{"compound": "Au₁₂CuIn₃", "space_group": "Amm2", "system": "neutral missing Au atom (site 1 of 7), vs. pure elements, 32 atoms/cell", "method": "vdW-DF3-opt1", "remark": "doubtful: it includes the strain energy of another functional's geometry", "E_form [eV]": 0.65}
{"compound": "Pd₄Cu₃In₂", "space_group": "C2/m", "system": "neutral Cu antisite on the In site, vs. pure elements, 36 atoms/cell", "method": "optB88-vdW", "remark": "doubtful: it includes the strain energy of another functional's geometry", "E_form [eV]": 0.61}
{"compound": "In₄GaAs₃Sb₂", "space_group": "Cm", "system": "neutral missing In atom (site 2 of 4), vs. pure elements, 30 atoms/cell", "method": "DFT-HSE06", "remark": "doubtful: it includes the strain energy of another functional's geometry", "E_form [eV]": 3.76}
{"compound": "PtCu₈", "space_group": "I4/mmm", "system": "neutral interstitial C atom, Cu-rich case, periodic cell with 27 atoms", "method": "TM", "remark": "doubtful: it includes the strain energy of another functional's geometry", "E_form [eV]": 2.64}
{"compound": "Y₃AlO", "space_group": "Pm3̄m", "system": "neutral Al antisite on the Y site, vs. pure elements, 40 atoms/cell", "method": "DFT-r2SCAN", "remark": "doubtful", "E_form [eV]": 1.89}
{"compound": "CaRh₂", "space_group": "Fd3̄m", "system": "neutral missing Ca atom, Ca-rich case, periodic cell with 24 atoms", "method": "DFT-r2SCAN", "E_form [eV]": 3.50}
{"compound": "Ga₆Al₂Se₅S₃", "space_group": "P3m1", "system": "neutral missing Se atom (site 4 of 5), vs. pure elements, 48 atoms/cell", "method": "PET-OMAD-S+D3(BJ) (machine-learned potential)", "E_form [eV]": 2.44}
{"compound": "Y2Pd6B", "space_group": "Fm-3m", "system": "neutral Pd-on-Y antisite, 36-atom cell, from the pure elements", "method": "optB86b-vdW", "remark": "doubtful: it includes the strain energy of another functional's geometry", "E_form [eV]": 2.33}
{"compound": "WCr₂BiO₈", "space_group": "Cmmm", "system": "neutral W antisite on the Cr site, vs. pure elements, 24 atoms/cell", "method": "DFT-r2SCAN", "remark": "doubtful: it includes the strain energy of another functional's geometry", "E_form [eV]": -0.24}
{"compound": "Ag₂TcI₆", "space_group": "R3̄", "system": "neutral interstitial Li atom, vs. pure elements, 36 atoms/cell", "method": "SG4", "remark": "doubtful: it includes the strain energy of another functional's geometry", "E_form [eV]": -1.80}
{"compound": "Ti₅Pt₄Pd", "space_group": "P4/mmm", "system": "neutral Pd antisite on the Pt site (site 1 of 2), vs. pure elements, 40 atoms/cell", "method": "DFT-PBEsol", "E_form [eV]": 0.69}
{"compound": "MgVRu₂", "space_group": "P4/mmm", "system": "neutral missing vanadium atom, vs. pure elements, 32 atoms/cell", "method": "r2SCAN+rVV10", "E_form [eV]": 4.65}
{"compound": "Hf₅Zr₃N₂", "space_group": "C2/c", "system": "neutral missing Zr atom (13-fold site), vs. pure elements, 40 atoms/cell", "method": "DFT-HSE06", "remark": "doubtful: it includes the strain energy of another functional's geometry", "E_form [eV]": 2.81}
{"compound": "ZrRhAs", "space_group": "F4̄3m", "system": "neutral missing Zr atom, vs. pure elements, 24 atoms/cell", "method": "MACE-MPA-0 (machine-learned potential)", "E_form [eV]": 3.39}
{"compound": "Ba₂IrCu", "space_group": "R3m", "system": "neutral Cu antisite on the Ir site, vs. pure elements, 28 atoms/cell", "method": "DFT-HSE06", "remark": "doubtful: it includes the strain energy of another functional's geometry", "E_form [eV]": 0.08}
{"compound": "Sc₁₀Sb₃As₃", "space_group": "P6̄2m", "system": "neutral Sc antisite on the Sb site, vs. pure elements, 32 atoms/cell", "method": "DFT-HSE06", "remark": "doubtful: it includes the strain energy of another functional's geometry", "E_form [eV]": 3.77}